Simulation summary

amorphous Si3N4 with 4.3 NH2 and 4.3 NH per nm², reaction NH2* + aniline → NHPh* + NH3 (surface group's replacement), 1.16 nm² cell / HSE06-D3(BJ)//r2SCAN+rVV10 (remark: not checked against measurements; its edge-sharing tetrahedra may be unusually reactive; one patch of a glass that a learned potential made) / overall reaction energy ΔE (isolated reactants → isolated products) -0.36 eV / energy of the adsorbed products relative to the separated reactants, prior to desorption -0.88 eV / E$_{des}$ of the gas-phase product 0.52 eV
clean distorted cubic TaN(100) surface with an adsorbed Pt_6 cluster, lowest-energy structure found, unreacted with the surface / r2SCAN+rVV10 (remark: this method missed its lab check; the program warned about an electronic state; the slab's magnetism may be an artefact; a soft, vacancy-free slab, unlike the real crystal) / E$_{b}$ = [n E$_{adatom}$/slab − E$_{cluster}$/slab − (n − 1) E$_{slab}$]/n 0.83 eV / reaction energy for cluster(N) → cluster(N−1) + isolated adatom, all adsorbed 1.55 eV
aqueous [CeF7]³⁻, capped octahedral, singlet / B3LYP-D4/C-PCM with no outer waters / zero-point vibrational energy 23.9 kJ/mol / ν$_{sym}$(Ce–ligand) in the harmonic approximation 441 cm^-1 / CN of Ce 7
one Rh atom on free-standing nanoporous graphene with a H-terminated one-ring pore (6 C atoms removed, 6 rim atoms each bonded to one H) / r2SCAN+rVV10 (remark: not checked against measurements) / cross-layer diffusion barrier starting at the landing site 0.82 eV
Ti(OMe)4 adsorbed on α-quartz SiO2(0001) with 9.7 geminal silanols per nm², coverage 0.70 per nm², intact / HSE06-D3//r2SCAN+rVV10 (remark: the same calculation in r2SCAN+rVV10 missed its lab check; counts from the monomer, though the vapour can be largely dimers) / E$_{ads}$ (negative for stable adsorption) -0.96 eV
[B(OH)$_{4}$]− in water, singlet tetrahedral complex / B3LYP-D4/C-PCM with no outer waters / length of the O–H bond to the most positive H atom 0.967 angstrom / zero-point vibrational energy 156.0 kJ/mol / ν$_{sym}$(B–ligand) in the harmonic approximation 734 cm^-1 / CN of B 4
reaction of NH$_{2}$OH with SiH$_{2}$(GeH$_{3}$)$_{2}$ in water to give SiH$_{2}$(GeH$_{3}$)(ONH$_{2}$) and GeH$_{4}$, purely implicit solvation in pure water, undissociated molecules at 1 M / PBE0-D3(BJ)/SMD//B3LYP-D4 (remark: checked against only a few measurements) / Gibbs free energy of reaction at 25 °C -32.7 kJ/mol
the gas-phase dissociative ionization e⁻ + InMe(NCO) → InMe + NCO⁺ + 2 e⁻ / PBE0-D3(BJ)//ωB97X-D3(BJ) (remark: not checked against measurements) / thermochemical onset at 0 K 14.37 eV
amorphous In-Ga-O with In:Ga = 1:2, Ga atom (with a share of the trapped electrons; neighbours O at 1.89, 1.90 and 1.95 Å; nearest metal In at 2.62 Å; 3.42 Å from the defect) at interstitial H (charge -1; as a hydroxyl; nearest metals Ga at 2.3 Å, Ga at 2.6 Å, Ga at 2.7 Å, In at 2.8 Å and Ga at 3.1 Å) / r2SCAN (remark: not checked against measurements; a learned potential made the glass; metals trap two of the electrons, and in HSE06 such forms are almost never as stable as charge +1; includes a lasting rearrangement of the glass; without the cell's charged background, about 0.2 eV higher per unit of positive charge; with the core hole its sign may differ) / Ga 1s binding energy shift without final-state effects, relative to the Ga average in the defect-free film -0.12 eV / initial-state gallium 1s core-electron binding energy minus that of the same atom without the defect -0.16 eV
the reaction SiH3Cl* → SiH2Cl* + H* on Si-terminated CoSi2(111) precovered with 5.4 SiCl per nm², 1.12 nm² cell / harmonic transition-state theory on RPBE//rev-vdW-DF2 (remark: DFT didn't follow the whole path; the reactant is unbound in this method, so this means little) / log10(k$_{f}$/s⁻¹) at 200 °C 2.1 / log10(k$_{f}$/s⁻¹) at 300 °C 3.6 / log10(k$_{f}$/s⁻¹) at 400 °C 4.8
pair of neutral S and Cr atoms in vacuum, lowest-lying state found, measured from the free-atom dissociation limit / scalar-relativistic r2SCAN (remark: not checked against measurements) / potential energy of interaction with the atoms 1.8 Å apart -2.387 eV / potential energy of interaction with the atoms 2 Å apart -3.313 eV
AlN(0001) with three NH$_{2}$ and one NH$_{3}$ per four surface Al atoms, reaction N-H* + HfCp(OMe)3 → N-Hf(OMe)3* + CpH (HfCp(OMe)3 = (cyclopentadienyl)trimethoxohafnium), supercell area of 1.00 nm² / optB88-vdW//r2SCAN+rVV10 (remark: r2SCAN+rVV10 missed its lab check on barriers; a lower path may exist; the polar slab has an unscreened field) / activation barrier from the adsorbed state 1.78 eV / ΔE$_{TS}$ (vs. separated reactants) 0.86 eV
Ge on Zn's site near the interface of amorphous Al2O3 on amorphous InGaZn4O7, 2.3 Å into the amorphous InGaZn4O7 from interface 1 / HISS (remark: one site in one model; shallow levels aren't counted) / charge state stable throughout the band gap of amorphous InGaZn$_{4}$O$_{7}$ 2 e
amorphous InGaZnO$_{4}$, O atom (bonded to 2 In, 1 Ga and 1 Zn; 3.16 Å from the defect) (the higher in coupling of 2 such) at an O vacancy holding one H (charge -1; as H on metal; the missing O was bonded to 1 Ga and 3 Zn; nearest metals Zn at 1.8 Å, Zn at 1.9 Å, Zn at 2.0 Å, Ga at 3.0 Å and In at 3.3 Å) / HSE06 on r2SCAN geometries (remark: such values missed their lab check; a learned potential made the glass; it may ionize in a larger cell; metals trap two of the electrons, and in HSE06 such forms are almost never as stable as charge +1) / ¹⁷O C_Q 2.78 MHz
InAs (indium monoarsenide) (space group F$\bar{4}$3m), substitutional Zr on the In site at the (111) intrinsic stacking fault, in the q = +1 charge state / HSE06 on r2SCAN geometries (VASP) (remark: not checked against measurements; uncertain by about 0.005 eV from the potential step across the fault) / dopant segregation energy at the site closest to the fault plane, taken from the side of the polar fault with the lower dopant energy, negative values meaning segregation is favored -0.087 eV
Gd- and Ta-codoped o-HfO$_{2}$ (Pca2₁), Gd at 6.25% and Ta at 6.25% of the cation sublattice, cell and ions relaxed to zero stress, single Hf$_{28}$Gd$_{2}$Ta$_{2}$O$_{64}$ SQS cell, single-domain state, 1 along the long axis, 3 along P measured from the fluorite phase / r2SCAN (remark: not checked against measurements) / elastic stiffness coefficient c11 (Voigt notation) 366 GPa / elastic stiffness coefficient c22 (Voigt notation) 405 GPa / elastic stiffness coefficient c33 (Voigt notation) 394 GPa / elastic stiffness coefficient c23 (Voigt notation) 131 GPa / elastic stiffness coefficient c13 (Voigt notation) 108 GPa / elastic stiffness coefficient c12 (Voigt notation) 141 GPa
reaction Ti(N(CH3)2)3Cp(g) + 1/2 [AlI3]2(g) + 7/2 H2(g) → TiAl(s) + CpH(g) + 3 HN(CH3)2(g) + 3 HI(g) / ωB97M(2) with measured sublimation enthalpies and rev-vdW-DF2's formation energy of the solid (remark: the same calculation in ωB97M-V missed its lab check) / reaction enthalpy at 298 K 4.78 eV
gaseous MoCl3I / ωB97M-V//ωB97X-D3(BJ) / multiplicity of the most stable spin state 3
gaseous Co(MeCp)H, name: hydrido(methylcyclopentadienyl)cobalt / binary-encounter-Bethe (BEB) theory on Hartree-Fock orbitals with an ωB97M-V threshold (remark: not checked against measurements; its ionization threshold is unsure; Hartree-Fock's electronic state may differ from DFT's) / total electron-impact ionization cross section at 70 eV 16.1 Å² / total electron-impact ionization cross section at 100 eV 15.9 Å² / total electron-impact ionization cross section at 200 eV 13.0 Å² / total electron-impact ionization cross section at 500 eV 7.88 Å² / total electron-impact ionization cross section at 1000 eV 4.87 Å²
ordered Hf$_{0.5}$Zr$_{0.5}$O$_{2}$ (space group Pc), pair made of substitutional F on the O site and an O-site vacancy ($\mathrm{F_{O}}$–$\mathrm{V_{O}}$), ordered phase of the alloy, minimum-energy defect configuration at each q / HSE06 (remark: not checked against measurements) / lowest principal elastic dipole moment at charge +1 and E$_{F}$ = E$_{v}$ (positive sign: defect expands the lattice) -5.4 eV / elastic dipole tensor, middle principal component, q = +1, E$_{F}$ at VBM, positive if the defect expands the lattice -2.8 eV / highest principal component of the elastic dipole tensor, P$_{max}$ (charge state +1, Fermi level at the valence band maximum, positive for expansion of the host) 3.0 eV
dissociation of SiH$_{3}$OC(CH$_{3}$)(CHC(CH$_{3}$)(O))* into acac* and SiH$_{3}$* on Si-terminated RhSi(011) (MnP structure, b < a < c setting), acac: acetylacetonate / harmonic transition-state theory on optB88-vdW//rev-vdW-DF2 (remark: the same calculation in rev-vdW-DF2 missed its lab check on barriers; DFT didn't follow the whole path) / log₁₀(k_−1/s⁻¹), reverse step, per site with θ = 1 for each reacting adsorbate, T = 300 °C 2.7 / log10 of the reactive sticking coefficient at 300 °C 0.0
CoCl$_{2}$ (10$\bar{1}$4) surface, top Co atom (originally bonded to 5 Cl) carrying 2 py (py = pyridine), cell area 1.49 nm² / r2SCAN+rVV10 / Co Bader charge 1.24 e / net Bader charge of all ligands 0.23 e / outward atomic displacement of Co 1.57 angstrom / shortest Co–surface bond length 2.23 angstrom / N$_{b}$(Co–surface), remaining 2
clean (0001) surface of ruthenium, (1,3-cyclohexadiene)(p-cymene)ruthenium adsorbed on a full inhibitor layer of (dimethylamino)trimethylsilane (bound by SiMe3(NMe2) → SiC5H14N* + ½ H2; 1.9 per nm²), supercell area of 1.57 nm² / transition-state theory on optB88-vdW//r2SCAN+rVV10 (remark: not checked against measurements; with estimated vibrations) / log10 of the first-order rate constant for molecular desorption in s⁻¹ at 150 °C 11.2 / log10 of the first-order rate constant for molecular desorption in s⁻¹ at 250 °C 12.7
an adlayer of CH on Si-terminated tetragonal WSi2(112), 1.24 nm² cell / r2SCAN+rVV10//rev-vdW-DF2 (remark: not checked against measurements) / integral formation energy per adsorbate at 0.8 nm⁻², CH$_{4}$(g)/H$_{2}$(g) references 0.81 eV / integral formation energy per adsorbate at 3.2 nm⁻², CH$_{4}$(g)/H$_{2}$(g) references 0.91 eV / integral formation energy per adsorbate at 9.6 nm⁻², CH$_{4}$(g)/H$_{2}$(g) references 1.31 eV